## Fe (space group Im-3m), cleavage along a (100) plane doped with Si at Fe sites, 3.22 Si atoms/nm² (1 per 4 primitive surface cells), charge-neutral supercell, cleaved between atomic layers 1.39 Å apart
DFT-PBEsol results
remark: not checked against measurements
energy per unit cross-sectional area to cleave into two relaxed surfaces: 5.89 J/m²